Simulation summary

NaHfSe2 (R-3m) was studied in r2SCAN, where its E_form equals -1.45 eV atom⁻¹.
CsCrV2O7 (P2/c) was studied in r2SCAN+U, where its E_form equals -2.39 eV atom⁻¹.
Within r2SCANh, LiSiBO4 (I-4) is found to have an E_form of -2.80 eV atom⁻¹.
Within r2SCAN, K3Au7 (Cmmm) (no spin) is found to have an E_form of -0.31 eV atom⁻¹.